Calculated properties

Ga₅Al₃As₈ (P1, No. 1), Liᵢ⁰, 32-atom cell, from the pure elements | DFT (r2SCAN) | formation energy 0.38 eV
SrCuGe (110) (I4₁md, No. 109), 7.6 Å film | HSEsol | work function 3.42 eV
In₃GaSe₂S₂ (Pm, No. 6) | SevenNet-0+D3(BJ) (machine-learned potential) | shear modulus (Hill average) 13.96 GPa | Young's modulus (Hill average) 36.56 GPa | Poisson's ratio (Hill average) 0.309
HfTiZr₂Co₂Si₄ (C222, No. 21) | N12 | density of states within about 0.4 eV of the Fermi level 0.865 states/eV per atom | spin polarisation near the Fermi level 9.77 % | largest spin moment on one atom 0.642 μB | energy of mixing from HfZrCoSi2 and TiZrCoSi2 in the I-4m2 structure 4.053 meV/atom
CuHg2InS4 (Pmn21), Ge substituting for In, 1 in 4 | optB86b-vdW (remark: doubtful: it includes the strain energy of another functional's geometry) | substitution energy 1.35 eV
CaYPd8B2 (P-31m), neutral B-on-Pd antisite (13-fold site), 36-atom cell, from the pure elements | DFT (PBEsol) | formation energy 1.75 eV
La₃HfBi₅ (P6₃/mcm, No. 193) | AM05 | density of states within about 0.4 eV of the Fermi level 0.394 states/eV per atom
Rh4NiSi2 (R-3m), neutral Rh vacancy (5-fold site), 28-atom cell, from the pure elements | DFT (r2SCAN) | formation energy 0.48 eV